| Formula | Symmetry | Case | Method | Density of states within about 0.4 eV of the Fermi level [states/eV per atom] |
|---|---|---|---|---|
| TiMoSi2 | Pmn21 | neutral Si-on-Ti antisite, 32-atom cell | r2SCAN meta-GGA | 0.519 |